Computed values

At the r2SCAN+rVV10 level, SiO2 (100) [I-42d] on WC (11-20) (remark: this method missed its lab check) shows an out-of-plane static dielectric constant of the film of 3.79.
According to r2SCAN+rVV10, Pnma YScO3(100) on Fm-3m NiSi2(110) (remark: this method missed its lab check) has an out-of-plane static dielectric constant of the film of 20.3.
At the r2SCAN+rVV10 level, SrF2 (111) on tetragonal MoO2 (001) (remark: this method missed its lab check) shows an out-of-plane static dielectric constant of the film of 6.40.
According to r2SCAN+rVV10, R-3c Al2O3(0001) on Fm-3m Al(111) (remark: this method missed its lab check) has an out-of-plane static dielectric constant of the film of 11.3.
At the r2SCAN+rVV10 level, rhombohedral Al2O3 (01-12) on Mo (100) (remark: this method missed its lab check) shows an out-of-plane static dielectric constant of the film of 9.90.
At the r2SCAN+rVV10 level, YOF (01-12) on Fe (110) (remark: this method missed its lab check) shows an out-of-plane static dielectric constant of the film of 12.0.
At the r2SCAN+rVV10 level, YScO3 (110) on tetragonal MoO2 (100) (remark: this method missed its lab check) shows an out-of-plane static dielectric constant of the film of 25.1.
At the r2SCAN+rVV10 level, LaScO3 (100) on Fe (110) (remark: this method missed its lab check) shows an out-of-plane static dielectric constant of the film of 28.0.